[DFT-r2SCAN] monoclinic NiAlO2(10-1) (space group #12) (remark: on (10−1), O next to Al, H to O): energy of H2O's fragments side by side in r2SCAN = -0.67 eV
[DFT-r2SCAN] orthorhombic BaCa2Ru2O7(100) (space group #36) (remark: on (100), O next to Ca, H to O): energy of H2O's fragments side by side in r2SCAN = -1.50 eV
[DFT-r2SCAN] orthorhombic Th3As5S(001) (space group #59) (remark: on (001), O next to Th, H to As): energy of H2O's fragments side by side in r2SCAN = -0.86 eV
[DFT-r2SCAN] tetragonal Ta2WAu(110) (space group #129) (remark: on (110), next to Ta and W): energy of H2O's fragments side by side in r2SCAN = -2.82 eV
[DFT-r2SCAN] triclinic Pb2MgZn7Sn2O8(001) (space group #1) (remark: on the MgO side of (001), O next to Mg, H to O): energy of H2O's fragments side by side in r2SCAN = -0.92 eV
[DFT-r2SCAN] Mo3OsPt2 (space group Pmma), (001) surface (remark: on (001), next to Mo and Pt): energy of H2O's fragments side by side in r2SCAN = -0.91 eV
[DFT-r2SCAN] tetragonal Ca3Ni2Ge2Se3(001) (space group #139) (remark: on the Ge side of (001), O next to Ge, H to Ni): energy of H2O's fragments side by side in r2SCAN = -0.07 eV
[DFT-r2SCAN] WIr (space group Pnma), (010) surface (remark: on (010), O next to W, H to Ir): energy of H2O's fragments side by side in r2SCAN = -1.26 eV
[DFT-r2SCAN] orthorhombic TaWBC(010) (space group #63) (remark: on (010), O next to Ta, H to C): energy of H2O's fragments side by side in r2SCAN = -0.77 eV
[DFT-r2SCAN] orthorhombic Y2In12Sn10PTe23(010) (space group #44) (remark: on the Y2In6Sn4PTe11 side of (010), O next to Y, H to P): energy of H2O's fragments side by side in r2SCAN = -0.66 eV
[DFT-r2SCAN] trigonal Ti2AgN(0001) (space group #164) (remark: on (0001), O next to Ag, H to Ag and Ti): energy of H2O's fragments side by side in r2SCAN = 0.49 eV
[DFT-r2SCAN] orthorhombic Fe2Co3NiGaSi(010) (space group #31) (remark: on (010), O next to Co and Fe, H to Co, Fe and Ni): energy of H2O's fragments side by side in r2SCAN = -0.77 eV
[DFT-r2SCAN] Hg3Ti6N4 (space group P63/mmc), (0001) surface (remark: on (0001), next to Hg): energy of H2O's fragments side by side in r2SCAN = 0.76 eV
[DFT-r2SCAN] trigonal Co2Ga3(01-11) (space group #164) (remark: on (01−11), O next to Co and Ga, H to Co): energy of H2O's fragments side by side in r2SCAN = -0.79 eV
[DFT-r2SCAN] Rh2ZnAl (space group Fm-3m), (110) surface (remark: on (110), O next to Al and Rh, H to Rh): energy of H2O's fragments side by side in r2SCAN = -1.04 eV
[DFT-r2SCAN] orthorhombic LuPtB3(010) (space group #63) (remark: on (010), O next to B, H to Pt): energy of H2O's fragments side by side in r2SCAN = -0.99 eV
[DFT-r2SCAN] tetragonal W7ReSi4(001) (space group #123) (remark: on the second side of (001), next to Si): energy of H2O's fragments side by side in r2SCAN = -2.30 eV
[DFT-r2SCAN] tetragonal Ta2RuAu(001) (space group #123) (remark: on the Ta side of (001), next to Ta): energy of H2O's fragments side by side in r2SCAN = -3.31 eV
[DFT-r2SCAN] Ni5Pt3 (space group R-3m), (10-11) surface (remark: on the Ni3Pt side of (10−11), next to Ni and Pt): energy of H2O's fragments side by side in r2SCAN = -0.66 eV
[DFT-r2SCAN] orthorhombic TaMoBC(010) (space group #63) (remark: on (010), O next to Ta, H to C): energy of H2O's fragments side by side in r2SCAN = -0.80 eV
[DFT-r2SCAN] rhombohedral Zr16N17(0001) (space group #166) (remark: on (0001), O next to Zr, H to N): energy of H2O's fragments side by side in r2SCAN = -1.34 eV
[DFT-r2SCAN] Nb2VC3 (space group P4/nmm), (001) surface (remark: on the second side of (001), O next to Nb, H to C): energy of H2O's fragments side by side in r2SCAN = -0.52 eV
[DFT-r2SCAN] trigonal Ta6Au5C4(0001) (space group #156) (remark: on the second side of (0001), next to Au): energy of H2O's fragments side by side in r2SCAN = 0.72 eV
[DFT-r2SCAN] tetragonal MgTi2N2(001) (space group #129) (remark: on (001), O next to Mg, H to Ti): energy of H2O's fragments side by side in r2SCAN = -1.88 eV